orthorhombic Gd3 Nb1 O7 (Cmcm, no. 63) / r2SCAN / E_f: -3.57 eV atom⁻¹
rhombohedral Sb1 Sn4 Te2 (R-3m, no. 166) / r2SCAN / E_f: -0.14 eV atom⁻¹
tetragonal Ag2 B1 Pt2 (P4/mbm, no. 127) / r2SCAN / D_calc: 13.37 g cm⁻³ / decomposition energy ΔEd (compound minus competing phases): -17 meV per atom / E_coh: 4.85 eV atom⁻¹ / density of states at the Fermi energy: 0.13 per eV per atom
monoclinic Cd1 F23 Mg8 Na7 O1 (10-1) surface (Pm, no. 6) / r2SCAN+rVV10 / surface energy σ: 0.91 J/m^2